Computed values

Rb2Pb2AsBi (P3m1) / HSE06 / median optical transition energy: 2.886 eV
reidite (ZrSiO4) (I4_1/a) / SCAN / median optical transition energy: 9.847 eV
ZrGeO4 (I41/a) / r2SCAN / median optical transition energy: 9.181 eV
rhombohedral KNbO3 / PBEsol / median optical transition energy: 5.375 eV
GeSeS (P-4m2), periodic 2/2 multilayer / GW (G0W0@HSE06) / median optical transition energy: 7.130 eV
Ba2CPNBr2 (Cm) / TASK / median optical transition energy: 8.964 eV
ZnCdC2N4 (P-3m1), periodic 3/3 multilayer / HSE06 / median optical transition energy: 8.380 eV
CsScCdS3 (Cmcm) / HSE06 / median optical transition energy: 6.666 eV
LaKF4 (P4/mmm) / MS1 / median optical transition energy: 13.09 eV
ordered Sc0.5In0.5N (Cmmm), periodic 1/1 multilayer / HSE06 / median optical transition energy: 7.183 eV
GeS2 (P4_2/nmc) / TASK / median optical transition energy: 7.262 eV
InN (P4_2/mnm) / SCAN / median optical transition energy: 3.611 eV
Sr2H2O2ClBr (P3m1) / HSE06+BSE / median optical transition energy: 8.631 eV
RbKCu2C4 (P-4m2), periodic 1/1 multilayer / HSE06 / median optical transition energy: 7.109 eV
BaMg2Sb2 (I4/mmm) / SG4 / median optical transition energy: 2.690 eV
RbAuC2 (P4/mmm) / HSE06+BSE / median optical transition energy: 4.662 eV
PbS2 (Pnnm) / HLE16 / median optical transition energy: 4.796 eV
Ca2ZnCdP2 (Cm), 1 + 1 superlattice / HSE06 / median optical transition energy: 4.186 eV
Cs3Rb3TeSe5 (P31m), periodic 2/2 multilayer / N12-SX / median optical transition energy: 6.936 eV
SbNbO4 (Cmc2_1) / r2SCAN / median optical transition energy: 6.400 eV
Ag2SiSSe2 (Cmc2_1) / B3PW91 / median optical transition energy: 6.281 eV
wurtzite-derived Mg2PN3 / r2SCAN / median optical transition energy: 9.948 eV
tetragonal PbTiO3 (P4mm) / DD-PBE0 / median optical transition energy: 7.921 eV
Ba2ZnHgO4 (P2/m), 1 + 1 superlattice / RS-DDH / median optical transition energy: 9.916 eV
RbCuC2 (P4/mmm) / TASK / median optical transition energy: 5.094 eV
ST12 Ge / LDA / median optical transition energy: 1.988 eV
SrZnPF (P4/nmm) / HSE06 / median optical transition energy: 5.569 eV
Zr2HfGeO8 (I-4), periodic 1/1 multilayer / HLE17 / median optical transition energy: 8.508 eV
CuHg2BSe2S2 (C2), periodic 1/1 multilayer / SOGGA11-X / median optical transition energy: 6.771 eV
ordered Si0.5Ge0.5 (P2_1), periodic 4/4 multilayer / PBEsol / median optical transition energy: 2.339 eV
Ga4Se4TeS (Imm2), periodic 1/1 multilayer / B3LYP / median optical transition energy: 6.436 eV
Be4CoAl (F-43m) / M08-SO / median optical transition energy: 5.392 eV